According to r²SCAN+rVV10, a Hf atom (in C8H21HfN2; bonded to H and 2 N, and to 2 O of the surface) of the adsorbed product of the step O-Hf(NEt2)3* → O-HfH(NEt2)2* + EtN=CHMe (earlier: Hf(NEt2)4 binds at O-H and loses NEt2 as HNEt2) on silanol-terminated SiO2 (α-cristobalite, (101) face) with 4.9 single ≡Si–OH sites per nm² (adsorbed at an areal density of 0.61/nm²) (remark: the product may have lower forms) has a Hf-H bond distance of 1.89 Å, a minimum Hf–N bond length of 2.01 Å, a largest bonded Hf–N distance of 2.02 Å, a length of the shortest bond from hafnium to surface oxygen of 1.96 Å, a longest Hf–O(surf) bond length of 2.49 Å and a vertical distance above the highest heavy atom of the adsorbate-free surface of 1.3 Å.